DFT results

When SnS2 in Fd-3m is calculated with HSE, the calculated least direct gap is 2.20 eV. As measured, SnS2 (CdI2 type (C6), P-3m1) has a smallest direct gap of 2.88 eV (direct transition, optical absorption).
When WB in #187 is calculated with r²SCAN, the density is 14.16 g/cm³, the energy above competing phases is 505 meV/atom, the cohesive energy is 6.95 eV/atom and the states at Fermi level is 0.83 per eV per atom. In experiments on WB (tetragonal, I41/amd), the density is 15.5 g/cm³ and the cohesive energy is 7.73 eV per atom (atomization energy from thermochemical data at 298 K).
When Ga2SnGeO7 in #2 is calculated with r²SCAN with the gap of HSE06, with independent particles, the highest principal long-wave refractive index is 1.95 and the energy of the single oscillator that stands for its dispersion is 10.7 eV.
We ran r²SCAN+U on Fe4O5 in #63 and found that its calculated Kane energy of the transition across the least direct gap is 0.00 eV, its calculated height of the onset of absorption above the band gap is 0.11 eV, its birefringence at 589 nm is 0.706 and its refractive index at 589 nm is 2.44.
When ZnAlBS4 in #82 is calculated with r²SCAN, the lattice thermal conductivity in its best direction at 300 K by the Boltzmann equation in r2SCAN is 16.36 W/(m K).
We ran r²SCAN on NH4Cl in #215 and found that its distance of the first peak above the first inflection is 0.5 eV.
We ran r²SCAN on VS2 in #122 and found that its reflectance at 58.4 nm by TDDFT is 11.3 %, its reflectance at 30.4 nm by TDDFT is 0.07 %, its depth of absorption at 58.4 nm by TDDFT is 14.9 nm and its depth of absorption at 30.4 nm by TDDFT is 103.3 nm.
We ran Boltzmann equation in r²SCAN on GaSCl in P213 (temperature: 300) and found that its mean lattice thermal conductivity in r2SCAN at 300 K is 0.43 W/(m K), its lattice thermal conductivity in its worst direction at 300 K by the Boltzmann equation in r2SCAN is 0.43 W/(m K), its ratio of the best direction's lattice thermal conductivity to the worst's at 300 K by the Boltzmann equation in r2SCAN is 1.00, its mean width of the phonons, as a share of their frequency, at 300 K by the Boltzmann equation in r2SCAN is 3.40 % and its share of the lattice thermal conductivity that is tunnelling between modes at 300 K by the Boltzmann equation in r2SCAN is 40.00 %.